{"formula": "Pb5SnSe5S", "sg": "Pm", "xc": "HSE06 hybrid DFT", "mixing enthalpy with respect to P2/m Pb5SnS6 and P2/m Pb5SnSe6 [meV atom⁻¹]": 3.498}
{"formula": "Pb5 S2 Se4 Sn1", "sg": "P2/m", "xc": "DFT (PBEsol)", "mixing enthalpy with respect to P2/m Pb5SnS6 and P2/m Pb5SnSe6 [meV atom⁻¹]": 9.272}
{"formula": "Pb5 S5 Se1 Sn1", "sg": "Pm", "xc": "HSE06 hybrid DFT", "mixing enthalpy with respect to P2/m Pb5SnS6 and P2/m Pb5SnSe6 [meV atom⁻¹]": 0.133}